First-principles data

Within mBJ, a Ge-for-B substitution in CaB2H8 [P42/m] (1-in-8 replacement) is found to have a computed widest gap in the density of states around E_F of 3.761 eV and a computed E_gap (HOMO-LUMO) of 1.925 eV.
Within DD-r²SCANH, Se substituting for Br in NbOCl2Br [C2] (1 in 6) (remark: doubtful) is found to have a computed widest gap in the density of states around E_F of 2.512 eV.